{"compound": "Ce3O3S2", "space_group": "Pnma", "method": "DFT-r2SCAN", "D(E_F) [per eV per atom]": 0.90}
{"compound": "Fe4OF6", "space_group": "C2/c", "method": "r2SCAN+U", "electron effective mass [m0]": 0.58}